| compound | space group | system | theory | remark | result |
|---|---|---|---|---|---|
| amorphous Si3N4 film surface with NH2 and NH site densities of 4.3 and 4.3 nm⁻², respectively | - | reaction N-H* + ZrCp(NMe2)3 → N-Zr(NMe2)3* + CpH (ZrCp(NMe2)3 = (cyclopentadienyl)tris(dimethylamido)zirconium), 1.16 nm² cell, gas at 10 Pa | transition-state theory on optB88-vdW//r2SCAN+rVV10 | r2SCAN+rVV10 missed its lab check on sticking probabilities; includes a surface proton's move; its edge-sharing tetrahedra may be unusually reactive; one patch of a glass that a learned potential made; the slab has a lower form; with estimated vibrations | log10 of the net rate per site in s⁻¹, ignoring competing reactions (150 °C) -6.1; log10 of the net rate per site in s⁻¹, ignoring competing reactions (250 °C) -5.7; log10 of the net rate per site in s⁻¹, ignoring competing reactions (350 °C) -5.4; log10 of the net rate per site in s⁻¹, ignoring competing reactions (450 °C) -5.2 |
| wurtzite GaN | P63mc | As on Ga's site, charge +2, no free-carrier scattering, 1e20 defects/cm³ | r2SCAN + T-matrix and Boltzmann transport | this method missed its lab check on dopants that give free carriers; the defect's scattering is probably a little low | mean phonon-defect scattering rate from the force-constant change alone (1 THz) 0.0071 ns⁻¹; mean phonon-defect scattering rate from the force-constant change alone (1.5 THz) 0.042 ns⁻¹; mean phonon-defect scattering rate from the force-constant change alone (2 THz) 0.15 ns⁻¹; mean phonon-defect scattering rate from the force-constant change alone (3 THz) 1.2 ns⁻¹; mean phonon-defect scattering rate from the force-constant change alone (4 THz) 7.3 ns⁻¹; mean phonon-defect scattering rate from the force-constant change alone (6 THz) 36 ns⁻¹ |
| unsupported (001) slab of rutile TiO2 (space group P42/mnm) containing 10 cation layers | - | 2×2 cell, with 2 × (O replaced by 2 F) on each face per 84 Å² cell | r2SCAN+rVV10 | not checked against measurements; the k-mesh can miss a band edge | ionisation energy (mean of both faces) 7.81 eV; electron affinity (mean of both faces) 5.21 eV; theoretical band gap (counting any surface states) 2.61 eV |
| gadolinium-doped Hf0.5Zr0.5O2, monoclinic P21/c polymorph, 6.25% cation-site substitution, 1.56% of O sites vacant as compensation | - | clamped to the polar phase's (111) plane at +2% biaxial strain, in its own lowest orientation, one quasi-random Hf15Zr15Gd2O63 cell | DFT (r2SCAN) | not checked against measurements | energy relative to the polar Pca21 film -1.9 meV per formula unit |
| amorphous In-Zn oxide (In:Zn = 1:1) | - | O atom (bonded to 3 In and 1 Zn; to 2 In and 1 Zn without the defect; 3.26 Å from the defect) at an O vacancy (charge +2; the missing O was bonded to 4 In; nearest metals In at 1.8 Å, In at 2.3 Å, In at 2.7 Å, In at 2.7 Å and In at 3.4 Å) | LAK on r2SCAN geometries | such values missed their lab check; a learned potential made the glass; the structure isn't a minimum in HSE06; includes a lasting rearrangement of the glass | quadrupole coupling C_Q of ¹⁷O 1.25 MHz |
| Ru(0001) with 1.0×10¹⁴ Cl/cm² on its terrace | - | etch step *RuOCl2 + *Cl → RuOCl3(g) (the Ru is an adatom, and takes Cl from the terrace), 1.01 nm² cell | r2SCAN+rVV10 | not checked against measurements | reaction energy (to the adsorbed product in its lowest form found) 0.18 eV |
| ordered Ga0.125Al0.875N | Cm | Bi atom occupying a Ga lattice site (BiGa), an ordered alloy | DFT (r2SCAN) | - | distance from the Bi atom to its nearest neighbour, N (charge -1) 2.25 Å; displacement of the Bi atom from the lattice site (charge -1) 0.27 Å |
| the gas-phase dissociative electron attachment e⁻ + BCl3(NHMe2) → BCl2(NHMe2)⁻ (as loosely held pieces) + Cl | - | - | r2SCAN-D4//ωB97X-D3(BJ) | not checked against measurements | thermochemical threshold energy at 0 K 4.71 eV |
| amorphous gallium-zinc oxide (1:1 Ga:Zn) | - | O atom (bonded to 1 Ga and 2 Zn; 3.76 Å from the defect) at an O vacancy (charge 0; the missing O was bonded to 1 Ga and 2 Zn; nearest metals Ga at 1.4 Å, Zn at 1.6 Å, Zn at 2.2 Å, Ga at 3.1 Å and Ga at 3.5 Å) | DFT (r2SCAN) | such values missed their lab check; a learned potential made the glass | quadrupole coupling C_Q of ¹⁷O 4.59 MHz; field-gradient asymmetry η 0.44 |
| Br atom loss from gaseous SiF3Br to form SiF3 | - | - | B2GP-PLYP-D3(BJ)//ωB97X-D3(BJ) | not checked against measurements | bond dissociation energy at 0 K 4.17 eV |
| amorphous In-Ga-Zn oxide (In:Ga:Zn = 2:1:1) | - | O atom (neighbours Zn at 1.96 Å (which has 5 O), Zn at 1.96 Å (4 O), In at 2.18 Å (6 O), In at 2.33 Å (5 O); 2.32 Å from the defect) at interstitial H (charge 0; as H on metal; nearest metals Zn at 1.7 Å, In at 2.1 Å, Zn at 2.6 Å, In at 2.8 Å and In at 3.0 Å) | HSE06 on r2SCAN geometries | a learned potential made the glass; the structure isn't a minimum in HSE06; this form is never the stable one in HSE06 | isotropic ¹⁷O hyperfine coupling -27.7 MHz; principal ¹⁷O hyperfine value (smallest in size) -1.7 MHz; principal ¹⁷O hyperfine value (middle in size) -1.9 MHz; principal ¹⁷O hyperfine value (largest in size) -79.5 MHz |
| the gas-phase dissociative electron attachment e⁻ + SiH2ClI → SiHClI⁻ + H | - | - | PBE0-D3(BJ)//ωB97X-D3(BJ) | not checked against measurements | thermochemical threshold energy at 0 K 1.10 eV |
| Cl/Si(001)-(2×1) | - | band of the Si-Cl stretch of Cl bonded to Si (mixed with the Si-Si stretch of Si bonded to three Cl and Si; one mode per cell) at the reacting site after the step SiCl2(g) + Cl* → SiCl3* (at a surface Si atom), 2.4 nm² cell | r2SCAN+rVV10 | the product may have lower forms | mean length of the stretching bonds 2.045 Å; Cartesian force constant between the bond's two atoms (along the bond) 14.4 eV/Å²; share of the named motion in the band 50 % |
| O-vacancy defect near the interface of an amorphous HfO2 film on amorphous In3GaZn2O8 | - | 6.4 Å into the amorphous In3GaZn2O8 from interface 1, total charge +1, reaction: H in the O vacancy → the vacancy + H on a nearby anion | DFT (r2SCAN) | one path at one site in one model; not checked against measurements | forward barrier 1.32 eV; reverse barrier 0.54 eV; reaction energy (final less initial state) 0.77 eV |
| bond-breaking step SiH4* → SiH3* + H* on silicon-precovered molybdenum (110), 10.7 Si nm⁻² | - | 1.12 nm² cell | harmonic transition-state theory on rev-vdW-DF2 | this method missed its lab check on clean surfaces' barriers | log10 of the forward rate constant in s⁻¹ (200 °C) 8.8; log10 of the forward rate constant in s⁻¹ (300 °C) 9.2; log10 of the forward rate constant in s⁻¹ (400 °C) 9.5; log10 of the backward rate constant in s⁻¹ (300 °C, per site at unit coverages) 1.9; log10 of the reaction probability per collision from the gas (300 °C) -2.4 |
| perovskite-type CaTiO3 in which yttrium replaces 2 of the calcium atoms and aluminum replaces 2 of the titanium atoms in 8 formula units | - | one quasi-random cell, stress-free, space group P1, pseudocubic axes a ≤ b ≤ c | DFT (PBEsol) | not checked against measurements; the perovskite cell's tilts and polarity may come from its cation order | mean bond angle at the anions that join octahedra 152.9 degrees; largest deviation of a cell angle from 90° 1.3 degrees |